Computed values

According to r2SCAN, TiNi2 (#69) has a computed energy gap of 0.00 eV.
At the LDA level, MnGaSi (#139) shows a computed energy gap of 0.00 eV.
According to HISS+SOC, a (100)-oriented Sc2Ga3AlN6 surface (#12) (4.5-Å-thick slab) has a computed energy gap of 1.25 eV.
According to MVS, a (001)-oriented trirutile MgBi2O6 surface (19.6-Å-thick slab) has a computed energy gap of 0.94 eV. In experiments on MgBi2O6 (P42/mnm), the band gap is 1.8 eV (approximate, n-type conducting).
According to HLE16, a (110)-oriented Cu2HfSe3 surface (#12) (11.2-Å-thick slab) has a computed energy gap of 1.20 eV.
According to HSE06, a (110)-oriented IrGeP surface (#31) (10.1-Å-thick slab) has a computed energy gap of 0.00 eV.
At the HSE06 level, a (110)-oriented InSnBi surface (#216) (12.9-Å-thick slab) shows a computed energy gap of 0.00 eV.
According to HSE06, a (10-10)-oriented Ba2MgSn6 surface (#164) (18.0-Å-thick slab) has a computed energy gap of 0.00 eV.